DFT results

Compound; Space group; measured; Theory; Remark; ΔHf [eV/atom]
tetragonal Ag2LaPtGa; #107; -; mBEEF; doubtful: it includes the strain energy of another functional's geometry; -0.6
cubic K3VSe4; #217; -; TM; -; -1.0
tetragonal ordered In0.2Al0.8N; #82; -; LDA; -; -1.4
rhombohedral B3AlNSb3; #160; -; vdW-DF-cx; doubtful: it includes the strain energy of another functional's geometry; 0.6
tetragonal Sc3Ni2Zn; #123; -; PBEsol; -; -0.5
Sn3Pb2S2Se3; Imm2; -; LDA; doubtful: it includes the strain energy of another functional's geometry; -0.5
trigonal K3HF2; #164; -; LAK; doubtful: it includes the strain energy of another functional's geometry; -2.1
tetragonal Mg3IrAu2; #123; -; r²SCAN; -; -0.5
orthorhombic GaAl5P3Sb3; #25; -; PBEsol; -; -0.3
monoclinic MgHfSiO5; #15; -; r2SCAN+D3(BJ)-ATM; doubtful: it includes the strain energy of another functional's geometry; -3.3
triclinic As3P; #2; -; r2SCAN-L; doubtful: it includes the strain energy of another functional's geometry; 0.0
MgScSi2; P4/mmm; -; LDA; -; -0.4
tetragonal Cs2TaOI4Br; #107; -; LDA; doubtful: it includes the strain energy of another functional's geometry; -1.6
Zr4SnC2As; P-6m2; -; PBEsol; -; -1.0
orthorhombic Sr2Mg3O5; #71; -; PBEsol; -; -2.6
CsAuClF2; C2/m; -; PBEsol; -; -1.5
monoclinic CsRb2InBr2Cl2; #10; -; vdW-DF-cx; -; -1.7
LiVPd2; P4/mmm; -; optB86b-vdW; doubtful: it includes the strain energy of another functional's geometry; -0.3
orthorhombic Mg2CdSc6Ga3; #65; -; r2SCAN+SOC; doubtful: it includes the strain energy of another functional's geometry; -0.4
monoclinic ordered AuInSe1.5S0.5; #6; -; PET-MAD-S 1.6+D3(BJ) (machine-learned potential); -; -0.4
BiSeI; P63mc; BiSeI (Pnma): formation enthalpy -27.2 kcal/mol (vapour pressure measurement); PET-OMAD-S+D3(BJ) (machine-learned potential); -; -0.6
triclinic CuInSnTe3Se; #1; -; LDA; -; -0.2
trigonal PtZr3SSe7; #156; -; LDA; -; -1.2
monoclinic AgInSTe; #9; -; WC; doubtful: it includes the strain energy of another functional's geometry; -0.3
fluorite-type SnO2; Fm-3m; SnO2 (tetragonal, P42/mnm): formation enthalpy -581 kJ/mol, or -2.01 eV/atom (293 K); LAK; -; -1.7
trigonal PdHgS2; #156; -; HSE06; doubtful: it relaxed to a cell whose proportions differ from the given one's by over 8%; -0.1
ZnTiIrGa; F-43m; -; PBEsol; -; -0.5
orthorhombic TiNb2Mn; #71; -; RPA@r2SCAN; -; -0.1
Pb6SiO8; F-43m; -; r²SCAN; -; -1.6
tetragonal MgSO4; #82; MgSO4 (Cmcm): formation enthalpy -1284.9 kJ/mol (298 K); SevenNet-0 (machine-learned potential); -; -2.0
tetragonal MgIn2Se4; #111; -; r²SCAN; -; -0.9
La2RhNiB2N2; P-4m2; -; r²SCAN; -; -1.2